Compound  Space group  Method  Result
Hf4MnIn3  P4/mmm, #123  r2SCAN  unscreened plasma energy of free electrons 4.18 eV; least unscreened plasma energy over polarisations 2.57 eV; lowest plasmon 14.30 eV; sunlight absorbed by an opaque piece 45 %; daylight through a 10 nm film 27 %; width of hyperbolic range 0.00 eV
K2TlPu3O12  R-3m  r2SCAN+U  magnetisation 0.037 T
Cr2CoP3  Pm  r2SCAN  mean Bader charge (Cr) 0.93 e; mean Bader charge (Co) 0.25 e; mean Bader charge (P) -0.70 e
Ca2RhTaO6  P2_1/c, #14  r2SCAN  bulk over shear modulus 2.07; longitudinal sound speed 6.88 km/s; transverse sound speed 3.73 km/s; mean sound speed 4.16 km/s; Debye temperature 545 K; minimum lattice thermal conductivity 1.5 W/(m K)